Crystal, Space group, observed, Functional, Remark, Result
WPbBa2O6, #12, -, HSE06 hybrid DFT, -, computed lowest direct bandgap 3.05 eV; density 7.85 g cm⁻³; energy relative to the most stable decomposition products 67 meV per atom
Sr2PtBr2, R-3m, -, rev-vdW-DF2, -, magnetization M 0.00 Bohr magnetons per atom
Mg3Na2Cl8, #166, -, r2SCAN meta-GGA, -, magnetization M 0.00 Bohr magnetons per atom
BeKP, #129, -, HSE06 hybrid DFT, -, magnetization M 0.00 Bohr magnetons per atom
Al3Li, #139, -, r2SCAN meta-GGA, -, bandwidth of hyperbolic dispersion 0.00 eV; C*_ab 3; lightness in CIE L*a*b* colour space 91; colour coordinate a* -2; yellowness (b*) -2; smallest principal plasma frequency ħω_p 7.17 eV
AgHS, #160, -, HSE06 hybrid DFT, -, computed lowest direct bandgap 1.76 eV
RhReLi4Si2, #160, -, r2SCAN meta-GGA, -, magnetization M 0.00 Bohr magnetons per atom
NbO2Br, #40, -, HSE06 hybrid DFT, -, computed lowest direct bandgap 2.88 eV
TiMgF6, #225, -, r2SCAN meta-GGA, -, cell volume per atom 14.2 Å3/atom
ZrReSi, P-62m, -, DFT (PBEsol), -, electrical resistivity at 300 K 42.7 μΩ-cm
AgNaF4, #12, -, "HSE06, on the structure from r2SCAN", -, ion-clamped dielectric constant from the HSE06 hybrid functional 2.49
ThH2Br2, P63mc, -, "PBEsol's bands and phonons, by Fröhlich's formula", -, "Fröhlich parameter max(α_e, α_h) 2.6"
Pd2GeSb, #187, -, DFT (PBEsol), -, cell volume per atom 18.4 Å3/atom
Zr2Ge2SbTe, #99, -, r2SCAN meta-GGA, -, magnetization M 0.00 Bohr magnetons per atom
PtRu2Ta3, #51, -, "r2SCAN, from the optical spectrum", -, free-carrier plasma frequency ω_p 4.41 eV
YOF, #164, -, r2SCAN+D4, without LO-TO splitting, ω_max(Γ) 584 cm⁻¹
Ca4LiB3N6, #229, -, r2SCAN meta-GGA, -, magnetization M 0.00 Bohr magnetons per atom
tetragonal SiS2, -, "SiS2 (Ibam): cohesive energy 4.21 eV per atom (heats of formation); SiS2 (orthorhombic, Ibam): density 2.04 g/cm³", r2SCAN+rVV10, -, density 2.35 g cm⁻³; atomization energy per atom 4.40 eV/atom
NbGaSr2O6, #87, -, "a calculation of effective masses (r2SCAN on HSE06's structure, without spin-orbit coupling)", -, smallest principal effective mass of holes 1.16 m₀; hole effective mass in the heaviest direction 2.70 m₀; splitting between the top two valence bands at the VBM 0.00 eV; minimum energy separation to the next conduction band for states near the CBM 0.00 eV; smallest separation ΔE_min to the next band for near-edge hole states 0.00 eV
Heusler InNi2Sc, -, -, "r2SCAN, for the best-conducting or the mean polarisation", -, energy of the first plasmon for the polarisation of highest conductivity or averaged over polarisations 13.50 eV
ThAcPTe, #160, -, r2SCAN meta-GGA, -, cell volume per atom 31.2 Å3/atom
IrRuCsAs2, #119, -, r2SCAN meta-GGA, -, cell volume per atom 24.4 Å3/atom
AlYCaO4, #107, -, r2SCAN meta-GGA, -, density 4.67 g cm⁻³; energy relative to the most stable decomposition products 16 meV per atom; atomization energy per atom 6.53 eV/atom
Ag3Pd2Sr, #191, -, DFT (PBEsol), -, 300 K nanowire resistivity for a square cross section 8 nm on a side 22.7 μΩ-cm